First-principles data

Q: What does LAK give for a (110) slab of B1 aluminum nitride (film 4.3 angstroms in thickness)?
A: The conduction band minimum below the vacuum level is 4.30 eV.
Experiment gives AlN (wurtzite, P63mc) an electron affinity of 1.9 eV (298 K).